formula, space group, method, volume [Å³/atom]
Ca2CuSi, Amm2, DFT (PBEsol), 23.5